1. wurtzite gallium mononitride (P6_3mc), vacancy-H pair (Va(N)–H(i)), charge +1, spin 1/2, about Cs symmetry, nucleus: Ga with 1 H at 1.79 Å and 3 N at 1.90 to 1.93 Å, 3.43 Å from the atom with the most spin: r²SCAN on HSE06 geometries (remark: this charge is never the stable one; the isotropic part lacks core polarization; in a test radical the isotropic part was over 25% off the all-electron value) isotropic ⁶⁹Ga hyperfine coupling a 64.2 MHz, axial ⁶⁹Ga hyperfine coupling b (A∥ = a + 2b) 6.50 MHz